Computed values

Au2CuSb (P4/mmm) by SCAN -> DOS within ~0.2 eV of EF 0.328 states/eV per atom, avg. Fermi velocity vF 8.078 10⁵ m/s